We ran r2SCAN+rVV10 on a substrate-free TiO2 film (tetragonal rutile, P42/mnm) with (110) orientation and 6 layers of cations (2×1 cell, bare, doped with 2 N for O and 1 O vacancy per 38 Å² cell, dopants in the outermost cation layer) (remark: not checked against measurements) and found that its mean number of cations bound to N is 3, its mean bond length of N is 1.905 Å, its mean Bader charge of N is -1.31 e, its shortest distance from N to N is 3.31 Å, its shortest distance from N to O vacancy is 3.91 Å and its mean change in the bond vectors far from the dopants is 0.02 Å.
When a free-standing (001) film of 6 cation layers cut from antipolar orthorhombic (Pbca) Hf0.5Zr0.5O2 (indexed on a 10.0 × 5.2 × 5.1 Å cell, Hf and Zr in alternate planes, bare, doped with 2 N for O and 1 O vacancy per 53 Å² cell, dopants in the outermost cation layer) is calculated with r2SCAN+rVV10 (remark: not checked against measurements; includes a lasting rearrangement of the host), the mean number of cations bound to N is 4, the mean bond length of N is 2.145 Å, the mean Bader charge of N is -1.69 e, the shortest distance from N to N is 5.09 Å, the shortest distance from N to O vacancy is 2.06 Å and the mean change in the bond vectors far from the dopants is 0.02 Å.